First-principles data

formula; space group; system; theory; remark; result
Ca2FeIr4Ge3; No. 115; neutral Ge_i defect, 30-atom cell; PBEsol; not the ground state; largest shift of a host atom 2.126 Å
Ti6PtAu; No. 200; Cu_Au defect, 1 in 4; PBEsol; -; density of states within about 0.4 eV of the Fermi level 1.167 states/eV per atom
silver indium selenide (AgInSe2); No. 166; -; optB88-vdW; -; calculated gap between filled and empty levels 0.000 eV
Nb2CuCS2; No. 156; -; PBEsol; -; formation energy -0.8 eV/atom